- CoAgCu2 in R3m, (11-20) surface, 7.8 Å film: HSE06 work function φ 4.09 eV
- MgSc3Ni2 in P4/mmm, (110) surface, 8.9 Å film: HSE06 work function φ 3.40 eV
- Ti-W-Mo-Al compound TiWMoAl in F-43m, (110) surface plane, 4.4 Å film: r²SCAN+SOC work function φ 4.56 eV
- Ti2NbAl3 in Cmmm, (100) surface, 9.9 Å film: optB86b-vdW work function φ 4.19 eV
- Cu2HfP2 (copper hafnium phosphide) in P-3m1, (10-11) surface plane, 8.6 Å film: r2SCAN work function φ 5.34 eV
- RuPtAl4 in R-3m, (11-20) surface, 6.2 Å film: r2SCAN work function φ 4.39 eV
- Sc2Hf2Zr in R-3m, (10-11) surface, 8.2 Å film: PBEsol work function φ 3.62 eV
- Hf-Zr-In compound HfZr5In4 in P4/mmm, (110) surface plane, 4.4 Å film: HISS work function φ 4.03 eV
- SrCaPdGa in Amm2, (110) surface, 10.7 Å film: TM work function φ 3.08 eV
- Rh-Pt-In compound RhPt3In, thin (001)-oriented layer, about 8 Å thick ({110} on the underlying tetragonal axes), with Al for the outermost In: HSE06 work function φ 5.18 eV
- TiNb2Si6 in C222, (001) surface, 13.1 Å film: HSE06 work function φ 4.00 eV
- (110)-oriented Zr6C3O2 surface in C2/m, 4.7 Å film: LDA work function φ 2.72 eV
- Sn2Te3 (tin telluride) in R-3m, 2D form, 2 layers: LDA work function φ 4.98 eV
- BaMgPdAl in R3m, (11-20) surface, 11.2 Å film: r²SCAN+SOC work function φ 2.98 eV
- Ir4Co5 in I4/mmm, (100) surface, 7.7 Å film: HSE06 (remark: doubtful: the run may have ended in a false, metastable or unconverged electronic or spin state) work function φ 4.49 eV
- TaNbN2 (tantalum niobium nitride) in P-6m2, (11-20) surface plane, 5.9 Å film: r2SCAN work function φ 4.33 eV